Simulation summary

compound	case	theory	remark	O K-edge XANES peak height (absolute cross section, peak 1 of 2) [Mb]	O K-edge XAS intensity at the top of peak 2 of 2 (as a cross section) [Mb]
amorphous InGaZnO4	O atom (of a hydroxyl; neighbours Zn at 2.02 Å (which has 5 O), Zn at 2.08 Å (4 O), In at 2.39 Å (6 O); H at 0.979 Å; 0.98 Å from the defect) at interstitial H (charge +1; as a hydroxyl; nearest metals Zn at 2.4 Å, Zn at 2.5 Å, Zn at 2.5 Å, In at 2.7 Å and Ga at 2.9 Å), spectrum broadened by 1 eV, photon energies calibrated using the experimental ZnO peak	r2SCAN with a full core hole	not checked against measurements; a learned potential made the glass	1.22	1.29